LAK ΔSCF on r2SCAN geometries run on a-InGaZnO4 (cooling rate 270 K/ps), O atom (of those within 4 Å) whose 1s level changes most at an O vacancy (charge +2) (remark: not checked against measurements; a learned potential made the glass; some sites aren't minima in HSE06; some sites include a lasting rearrangement of the glass) finished: O 1s ΔBE spread (1σ over 34 sites) = 0.58 eV
LAK ΔSCF on r2SCAN geometries run on amorphous 1:1:2 indium-gallium-zinc oxide, hydroxyl's O at an O vacancy holding two H (charge +2) (remark: a learned potential made the glass; some sites include a lasting rearrangement of the glass) finished: O 1s ΔBE spread (1σ over 8 sites) = 0.30 eV
r2SCAN ΔSCF run on amorphous 2:1:2 indium-gallium-zinc oxide, O atom (of those within 4 Å) whose 1s level changes most at interstitial H (charge -1) (remark: not checked against measurements; a learned potential made the glass; some sites aren't minima in HSE06; some sites include a lasting rearrangement of the glass; most sites probably have a lower form) finished: O 1s ΔBE spread (1σ over 28 sites) = 0.41 eV